CuLi2O4Rh (space group P2/m), neutral Li-on-Rh antisite defect, pure-element reservoirs, 32-atom supercell by AM05 (remark: doubtful: it includes the strain energy of another functional's geometry) => defect formation enthalpy ΔHf -0.7 eV
ordered Hg0.25Zn0.75S (space group R3m), neutral missing S atom (site 4 of 8), pure-element reservoirs, 48-atom supercell by PBEsol => defect formation enthalpy ΔHf 3.8 eV
Ca2Ga7Zn (space group P-4m2), neutral missing Ca atom, pure-element reservoirs, 30-atom supercell by r²SCAN+SOC (remark: doubtful: it includes the strain energy of another functional's geometry) => defect formation enthalpy ΔHf 2.7 eV
Ni3AgAl4 (space group P4/mmm), neutral Ni vacancy (site 2 of 2), 32-atom cell, from the pure elements by r²SCAN+rVV10 => defect formation enthalpy ΔHf 1.2 eV